DFT results

the reaction Ir(C2H4)2(Cp)* → Ir(C2H4)2* + (Cp)* on Al/Ir-terminated IrAl(110); harmonic transition-state theory on rev-vdW-DF2 (remark: this method missed its lab check on barriers; the path may rise further; a lower path, on which other bonds change too, may exist; only an estimate, as no saddle converged); log10 k_fwd (s⁻¹) at 200 °C -2.9; log10 k_fwd (s⁻¹) at 300 °C -0.3; log10 k_fwd (s⁻¹) at 400 °C 1.5; 300 °C reverse rate constant per site at unit coverages, log10(k/s⁻¹) -17.4; log10 of the reactive sticking coefficient at 300 °C -12.5